{"compound": "gas-phase reaction AlMe2Cl(NHMe2) → AlMe2Cl + HNMe2", "method": "a collision-limit estimate on PBE0-D3(BJ)", "remark": "not checked against measurements", "upper bound on log10(k∞/s⁻¹) at 200 °C": 4.2, "upper bound on log10(k∞/s⁻¹) at 300 °C": 6.7, "upper bound on log10(k∞/s⁻¹) at 400 °C": 8.4}
{"compound": "gas-phase reaction Bi(vinyl)3 → Bi(vinyl)2 + vinyl", "method": "a collision-limit estimate on ωB97M(2)//PBE0-D3(BJ)", "remark": "not checked against measurements", "upper bound on log10(k∞/s⁻¹) at 200 °C": -7.1, "upper bound on log10(k∞/s⁻¹) at 300 °C": -2.5, "upper bound on log10(k∞/s⁻¹) at 400 °C": 0.7}
{"compound": "gas-phase reaction CoCl2 → CoCl + Cl", "method": "a collision-limit estimate on PBE0-D3(BJ)", "remark": "not checked against measurements", "upper bound on log10(k∞/s⁻¹) at 200 °C": -29.8, "upper bound on log10(k∞/s⁻¹) at 300 °C": -21.7, "upper bound on log10(k∞/s⁻¹) at 400 °C": -16.0}
{"compound": "gas-phase reaction Ti(GeH3)Cl3 → TiCl3 + GeH3", "method": "a collision-limit estimate on CCSD(T)//PBE0-D3(BJ)", "remark": "not checked against measurements", "upper bound on log10(k∞/s⁻¹) at 200 °C": -0.6, "upper bound on log10(k∞/s⁻¹) at 300 °C": 2.7, "upper bound on log10(k∞/s⁻¹) at 400 °C": 5.0}
{"compound": "the gas-phase reaction Si(SiH3)(OMe)3 → Si(SiH3)(OMe)2 + OMe", "method": "a collision-limit estimate on CCSD(T)//PBE0-D3(BJ)", "remark": "not checked against measurements", "upper bound on log10(k∞/s⁻¹) at 200 °C": -35.6, "upper bound on log10(k∞/s⁻¹) at 300 °C": -26.0, "upper bound on log10(k∞/s⁻¹) at 400 °C": -19.2}
{"compound": "gas-phase reaction Zr(NH2)(NMe2)3 → Zr(NH2)(NMe2)2 + NMe2", "method": "a collision-limit estimate on PBE0-D3(BJ)", "remark": "not checked against measurements", "upper bound on log10(k∞/s⁻¹) at 200 °C": -19.1, "upper bound on log10(k∞/s⁻¹) at 300 °C": -12.4, "upper bound on log10(k∞/s⁻¹) at 400 °C": -7.8}
{"compound": "gas-phase reaction SnMe3(acac) → SnMe3 + acac", "system": "acac: acetylacetonato", "method": "a collision-limit estimate on r2SCAN-D4//PBE0-D3(BJ)", "remark": "not checked against measurements", "upper bound on log10(k∞/s⁻¹) at 200 °C": -14.1, "upper bound on log10(k∞/s⁻¹) at 300 °C": -8.2, "upper bound on log10(k∞/s⁻¹) at 400 °C": -4.1}
{"compound": "the gas-phase reaction Co(dmae)3 → Co(dmae)2 + dmae", "system": "dmae: 2-dimethylaminoethoxo", "method": "a collision-limit estimate on ωB97M-V//PBE0-D3(BJ)", "remark": "not checked against measurements; a ground state's spin is unsure", "upper bound on log10(k∞/s⁻¹) at 200 °C": 3.6, "upper bound on log10(k∞/s⁻¹) at 300 °C": 6.5, "upper bound on log10(k∞/s⁻¹) at 400 °C": 8.6}
{"compound": "gas-phase reaction FeCp(SiH3)(CO)2 → FeCp(SiH3)(CO) + CO", "method": "a collision-limit estimate on CCSD(T)//PBE0-D3(BJ)", "remark": "not checked against measurements; a ground state's spin is unsure; a large T1 diagnostic", "upper bound on log10(k∞/s⁻¹) at 200 °C": -4.5, "upper bound on log10(k∞/s⁻¹) at 300 °C": -0.3, "upper bound on log10(k∞/s⁻¹) at 400 °C": 2.6}
{"compound": "gas-phase reaction P(NHMe)3 → P(NHMe)2 + NHMe", "method": "a collision-limit estimate on ωB97M-V//PBE0-D3(BJ)", "remark": "not checked against measurements", "upper bound on log10(k∞/s⁻¹) at 200 °C": -15.9, "upper bound on log10(k∞/s⁻¹) at 300 °C": -9.7, "upper bound on log10(k∞/s⁻¹) at 400 °C": -5.3}
{"compound": "gas-phase reaction MoO2Cl2(NHMe2) → MoO2Cl2 + HNMe2", "method": "a collision-limit estimate on ωB97M(2)//PBE0-D3(BJ)", "remark": "not checked against measurements", "upper bound on log10(k∞/s⁻¹) at 200 °C": 8.4, "upper bound on log10(k∞/s⁻¹) at 300 °C": 10.2, "upper bound on log10(k∞/s⁻¹) at 400 °C": 11.4}
{"compound": "the gas-phase reaction Si(NHiPr)(NMe2)3 → Si(NMe2)3 + NHiPr", "method": "a collision-limit estimate on PBE0-D3(BJ)", "remark": "not checked against measurements", "upper bound on log10(k∞/s⁻¹) at 200 °C": -25.0, "upper bound on log10(k∞/s⁻¹) at 300 °C": -16.9, "upper bound on log10(k∞/s⁻¹) at 400 °C": -11.2}
{"compound": "gas-phase reaction SiMe3(NEtMe) → SiMe3 + NEtMe", "method": "a collision-limit estimate on ωB97M-V//PBE0-D3(BJ)", "remark": "not checked against measurements", "upper bound on log10(k∞/s⁻¹) at 200 °C": -24.4, "upper bound on log10(k∞/s⁻¹) at 300 °C": -16.7, "upper bound on log10(k∞/s⁻¹) at 400 °C": -11.3}
{"compound": "gas-phase reaction YHCl2 → YCl2 + H", "method": "a collision-limit estimate on PBE0-D3(BJ)", "remark": "not checked against measurements", "upper bound on log10(k∞/s⁻¹) at 200 °C": -15.1, "upper bound on log10(k∞/s⁻¹) at 300 °C": -9.6, "upper bound on log10(k∞/s⁻¹) at 400 °C": -5.8}
{"compound": "gas-phase reaction SbMe2(OMe) → SbMe2 + OMe", "method": "a collision-limit estimate on ωB97M-V//PBE0-D3(BJ)", "remark": "not checked against measurements", "upper bound on log10(k∞/s⁻¹) at 200 °C": -13.2, "upper bound on log10(k∞/s⁻¹) at 300 °C": -7.7, "upper bound on log10(k∞/s⁻¹) at 400 °C": -3.9}
{"compound": "gas-phase reaction BHBr2 → BBr2 + H", "method": "a collision-limit estimate on PBE0-D3(BJ)", "remark": "not checked against measurements", "upper bound on log10(k∞/s⁻¹) at 200 °C": -29.1, "upper bound on log10(k∞/s⁻¹) at 300 °C": -21.0, "upper bound on log10(k∞/s⁻¹) at 400 °C": -15.4}
{"compound": "the gas-phase reaction AlMeCl2(C2H4) → AlMeCl2 + C2H4", "method": "a collision-limit estimate on CCSD(T)//PBE0-D3(BJ)", "remark": "not checked against measurements", "upper bound on log10(k∞/s⁻¹) at 200 °C": 12.7}
{"compound": "the gas-phase reaction InF3(py) → InF3 + pyridine", "system": "py: pyridine", "method": "a collision-limit estimate on ωB97M(2)//PBE0-D3(BJ)", "remark": "not checked against measurements", "upper bound on log10(k∞/s⁻¹) at 200 °C": -0.1, "upper bound on log10(k∞/s⁻¹) at 300 °C": 2.9, "upper bound on log10(k∞/s⁻¹) at 400 °C": 5.0}
{"compound": "gas-phase reaction Zn(iBu)2 → Zn(iBu) + iBu", "method": "a collision-limit estimate on r2SCAN-D4//PBE0-D3(BJ)", "remark": "not checked against measurements", "upper bound on log10(k∞/s⁻¹) at 200 °C": -8.7, "upper bound on log10(k∞/s⁻¹) at 300 °C": -3.5, "upper bound on log10(k∞/s⁻¹) at 400 °C": 0.1}
{"compound": "the gas-phase reaction GeCl3(NH2) → GeCl3 + NH2", "method": "a collision-limit estimate on PBE0-D3(BJ)", "remark": "not checked against measurements", "upper bound on log10(k∞/s⁻¹) at 200 °C": -18.9, "upper bound on log10(k∞/s⁻¹) at 300 °C": -12.5, "upper bound on log10(k∞/s⁻¹) at 400 °C": -8.0}
{"compound": "gas-phase reaction [ZnClBr]2 → 2 ZnClBr", "method": "a collision-limit estimate on ωB97M-V//PBE0-D3(BJ)", "remark": "not checked against measurements", "upper bound on log10(k∞/s⁻¹) at 200 °C": 7.6, "upper bound on log10(k∞/s⁻¹) at 300 °C": 9.3, "upper bound on log10(k∞/s⁻¹) at 400 °C": 10.5}
{"compound": "the gas-phase reaction NbCl4(NH2) → NbCl4 + NH2", "method": "a collision-limit estimate on CCSD(T)//PBE0-D3(BJ)", "remark": "not checked against measurements", "upper bound on log10(k∞/s⁻¹) at 200 °C": -12.2, "upper bound on log10(k∞/s⁻¹) at 300 °C": -6.9, "upper bound on log10(k∞/s⁻¹) at 400 °C": -3.2}
{"compound": "the gas-phase reaction AlMe2(SMe) → AlMe2 + SMe", "method": "a collision-limit estimate on CCSD(T)//PBE0-D3(BJ)", "remark": "not checked against measurements", "upper bound on log10(k∞/s⁻¹) at 200 °C": -24.7, "upper bound on log10(k∞/s⁻¹) at 300 °C": -17.3, "upper bound on log10(k∞/s⁻¹) at 400 °C": -12.1}
{"compound": "gas-phase reaction Hf(OMe)4(OH2) → Hf(OMe)4 + H2O", "method": "a collision-limit estimate on CCSD(T)//PBE0-D3(BJ)", "remark": "not checked against measurements; at the collision or kT/h limit", "upper bound on log10(k∞/s⁻¹) at 400 °C": 13.1}